DFT results

compound & symmetry & system & theory & cleavage energy [J/m²] \\
\hline
C & R3̄m, No. 166 & two-dimensional crystal, layer count 1 & LDA & 0.11 \\
Bi₂Sb₂Se₃Te₃ & Cm, No. 8 & two-dimensional crystal, N = 3 layers & r2SCAN+D3(BJ)-ATM & 0.26 \\